We ran DFT (PBEsol) on the rock-salt titanium carbide(110) surface (Fm$\bar{3}$m) (9.1-Å-thick slab) and found that its work function is 3.9 eV. Experiment gives it a work function of 3.7 eV ((110) face). When the (110) surface of Zr2OsCu (P4/mmm) (4.6 Å film) is calculated with DFT (PBE), the work function is 3.9 eV. When a two-dimensional crystal of alpha-titanium nitride iodide (2-layer slab) is calculated with DFT-LDA (remark: doubtful: the k-mesh, or the interpolation on it, may be too coarse), the work function is 5.5 eV. When the orthorhombic platinum silicide(100) surface (Pnma) (14.0-Å-thick slab) is calculated with DFT-LDA, the work function is 5.2 eV. In experiments on PtSi (Pnma), the work function is 4.97 eV. We ran DFT-LDA on the Al$_{2}$Zn(001) surface (Immm) (8.5-Å-thick slab) and found that its work function is 3.9 eV. When the (110) surface of LaAu (Pm-3m) (5.3 Å film) is calculated with DFT (PBEsol), the work function is 2.8 eV. When the Ge$_{2}$Si$_{2}$TaW(010) surface (Amm2) (4.6-Å-thick slab) is calculated with DFT (PBE), the work function is 4.4 eV. When the AsNiP(010) surface (Pca2$_{1}$) (11.1-Å-thick slab) is calculated with DFT-LDA, the work function is 4.8 eV. We ran r2SCAN meta-GGA on the NiRuSi(10$\bar{1}$0) surface (P$\bar{6}$2m) (5.8-Å-thick slab) and found that its work function is 5.0 eV. When a (001) film of YN (about 12 Å thick, with Lu for the outermost Y) is calculated with DFT (PBE), the work function is 3.4 eV. When the (111) surface of Sn (Fm-3m) (8.4 Å film) is calculated with DFT (PBE), the work function is 3.6 eV. Measurements on Sn (I41/amd) find a work function of 4.5 eV. We ran r²SCAN+D4 on the aluminum(001) surface (6.0-Å-thick slab) and found that its work function is 4.5 eV. When the (001) surface of Al (Fm-3m) is measured, the work function is 4.41 eV (fcc, (001) face). We ran PBEsol+D3 on the Al$_{2}$Cu(100) surface (C2/m) (13.4-Å-thick slab) and found that its work function is 4.3 eV. We ran DFT (PBE) on the (001) surface of TaGeSi (C2) (13.3 Å film) and found that its work function is 4.4 eV. When the FeNi(100) surface (Pmmn) (7.5-Å-thick slab) is calculated with DFT-LDA, the work function is 4.1 eV. We ran r2SCAN meta-GGA on the AuIn$_{2}$Ni$_{3}$(100) surface (I4mm) (5.8-Å-thick slab) and found that its work function is 4.5 eV. We ran DFT (PBE) on the Si$_{4}$TaTi(010) surface (P2$_{1}$/m) (3.6-Å-thick slab) and found that its work function is 4.4 eV. When the As$_{2}$In$_{3}$N(100) surface (I$\bar{4}$m2) (8.1-Å-thick slab) is calculated with r2SCAN meta-GGA, the work function is 4.8 eV. We ran RPBE on the zinc-blende indium bismuthide(110) surface (19.4-Å-thick slab) and found that its work function is 4.0 eV. We ran DFT (PBE) on the dimolybdenum nitride(10$\bar{1}$0) surface (P6$_{3}$/mmc) (9.9-Å-thick slab) and found that its work function is 4.6 eV. In experiments on Mo2N (phase not stated), the work function is 5.33 eV. When the CoFe(11$\bar{2}$0) surface (P$\bar{6}$m2) (4.8-Å-thick slab) is calculated with DFT (PBEsol) (remark: doubtful), the work function is 4.6 eV. When the Al$_{2}$CdPt(10$\bar{1}$0) surface (P$\bar{3}$m1) (10.7-Å-thick slab) is calculated with DFT (PBEsol), the work function is 4.1 eV. We ran PBE+D3(BJ) on a two-dimensional crystal of NbS$_{4}$Se$_{2}$Sn$_{2}$ (Cm) (1 monolayer) (remark: doubtful) and found that its work function is 5.5 eV. We ran DFT (PBEsol) on the C$_{2}$TaTi(110) surface (P4/mmm) (8.8-Å-thick slab) and found that its work function is 3.9 eV.